First-principles data

[rev-vdW-DF2] surface reaction NH3(ads) + F(ads) → NH2(ads) + HF(ads) on Si-terminated IrSi(011) (lattice parameters b < a < c) (remark: not checked against measurements): reaction energy (each species adsorbed separately) = 1.64 eV
[r²SCAN+rVV10//rev-vdW-DF2] elementary step PtO2* + * → PtO* + O* on Pt(111) (remark: this method puts whole depositions too far uphill): reaction energy (each species adsorbed separately) = 0.12 eV
[r²SCAN+rVV10//rev-vdW-DF2] reaction Mo((CH3)3CNH)((CH3)3CN)(NH2)* + H* → Mo((CH3)3CN)(NH2)* + (CH3)3CNH2* on Mo/N-terminated β-Mo2N(001) (remark: this method puts whole depositions too far uphill; the program warned about an electronic state): reaction energy (each species adsorbed separately) = 0.20 eV
[optB88-vdW//r²SCAN+rVV10] amorphous HfO2 film surface with an areal OH density of 6.7/nm², reaction HfCl4 → HfCl3* + Cl* at a full inhibitor layer of trimethoxy(propyl)silane (bound by Si(nPr)(OMe)3 + H* → SiC5H13O2* + CH4O; 2.5 per nm²), less one molecule per cell,, 1.19 nm² of surface per supercell (remark: not checked against measurements; one patch of a glass that a learned potential made): reaction energy (from the separated reactants to the adsorbed products) = -1.37 eV
[r²SCAN+rVV10] Ir(111) surface, no adsorbates or surface termination groups, reaction NMe2* + H* → HNMe2 (ligand's removal by adsorbed hydrogen; following HNMe2 → NMe2* + H*), slab model with a 1.02 nm² lateral cell (remark: not checked against measurements): reaction energy (to the separated products) = 1.25 eV, reaction energy (to the adsorbed products, before desorption) = -0.45 eV, desorption energy of the gaseous product = 1.71 eV
[optB88-vdW//rev-vdW-DF2] the reaction CH2NH* → CH2* + NH* on Si-terminated Mo5Si3(110) (remark: not checked against measurements): reaction energy (each species adsorbed separately) = -0.45 eV
[r²SCAN+rVV10] amorphous Al2SiO5, reaction Si-O + H2O → Si-OH + H-O of one molecule with one Si-O bond, at one 1.61 Å bond picked for a low product, with the attacked Si bonded to 4 O, and the leaving O to 1 Si and 1 Al at an angle of 113° to the bond (remark: this method missed its lab check on reaction energies; a learned potential made the glass; other bonds change too; the search is unsure in glasses with a metal): reaction energy (from the free gas and the empty glass, negative if favourable) = -1.08 eV
[r²SCAN+rVV10//rev-vdW-DF2] scission of surface-bound Mo(CO)2(NO) into surface-bound Mo(CO)(NO) and CO on Mo(110) (remark: this method puts whole depositions too far uphill): reaction energy (each species adsorbed separately) = 0.06 eV
[r²SCAN+rVV10//rev-vdW-DF2] reaction C2H2* → 2 CH* on Si-terminated MnP-type RhSi(011) (axes b < a < c) (remark: not checked against measurements): reaction energy (each species adsorbed separately) = 1.61 eV
[r²SCAN+rVV10//rev-vdW-DF2] Langmuir–Hinshelwood step Al(N(CH3)2)* + H* → Al* + HN(CH3)2* on NiAl(110) (Al/Ni termination) (remark: this method puts whole depositions too far uphill): reaction energy (each species adsorbed separately) = 0.88 eV
[RPBE//rev-vdW-DF2] the reaction CCH2OH* → CH2C* + OH* on Co(0001) (remark: not checked against measurements): reaction energy (each species adsorbed separately) = -0.46 eV
[r²SCAN+rVV10//rev-vdW-DF2] the reaction Ti(N(CH3)2)3(Cp)* → Ti(N(CH3)2)2(Cp)* + N(CH3)2* on Al-terminated γ-TiAl(110) (remark: this method puts whole depositions too far uphill; the slab's lower magnetic state isn't used): reaction energy (each species adsorbed separately) = -1.65 eV